Calculated properties

AFQMC on the volume (with the RPA's size correction) gives SrCaAlNbO6 (space group R3) an AFQMC atomic volume of 11.48 Å³ per atom, a relative AFQMC correction to the equilibrium volume of 0.1 % and an AFQMC bulk modulus of 184 GPa.

r2SCAN meta-GGA predicts that orthorhombic Nb₂PdSn₂ (space group Pnma) (remark: the magnetic order is undecided) has a largest local moment of 0.17 Bohr magnetons, a magnetization of 0.06 T, an absolute value of the spin polarization at EF of 21 % and an energy of the lowest non-ferromagnetic order relative to the ferromagnetic state of 1 meV per magnetic atom.

r2SCAN meta-GGA gives hexagonal Fe₂Ir₃B (space group P6₃/mmc) a formation enthalpy of -0.2 eV atom⁻¹.

r²SCAN+rVV10 gives orthorhombic ScC₃N₅ (space group Imm2) a V/N of 12 Å³ per atom.

HSE06 hybrid DFT predicts that monoclinic NiSbAs (space group Cc) has a calculated direct band gap of 1.11 eV and a calculated energy gap including spin-orbit interaction of 0.78 eV.

r2SCAN meta-GGA predicts that BeGa2GeN4 (space group P3m1) has a formation enthalpy of -0.5 eV atom⁻¹.

r2SCAN meta-GGA gives orthorhombic Mg₃B₂N₄ (space group Immm) a mass per unit volume of 2.75 g/cc, an energy relative to competing phases of 167 meV/atom and an atomisation energy per atom of 5.03 eV atom⁻¹.

r²SCAN+rVV10 predicts that trigonal Cr₂Mn (space group P3̄m1) has a largest local moment of 3.49 Bohr magnetons, a magnetization of 0.00 T, an absolute value of the spin polarization at EF of 0.00 % and an energy of the lowest non-ferromagnetic order relative to the ferromagnetic state of -242 meV per magnetic atom.